Computed values

Task: estimate the r²SCAN result for Sn3Mg2Sc [Cmmm, #65].
Answer: cell volume per atom 22.9 A^3/atom